Calculated properties

[HISS] V_O–Cl complex near the a-La2O3/a-SiO2 interface, distance from interface 1 into the amorphous La2O3: 0.5 Å (remark: one site in one model; a metastable level in HSE06; includes a wider rearrangement of the stack; its depth differs with its charge; the same calculation in HSE06 missed its lab check): defect level (+1/0) above EV of a-La2O3 = 3.92 eV, defect level (0/-1) above EV of a-La2O3 = 3.51 eV